Calculated properties

crystal, system, theory, remark, binding energy (positive if bound) relative to a free OH radical (Fermi level at the VBM of Ge) [eV], binding energy (positive if bound) relative to a free OH radical (Fermi level at the CBM of Ge) [eV]
Ge dangling bond (backed by three O) with added OH near the interface of GeO2 on Ge(001), "in the amorphous GeO2, 3.6 Å away from interface 2", HISS, "one site in one model; the site was built around H, so may be tight; a lower structure may be missing; not checked against measurements", 4.34, 4.43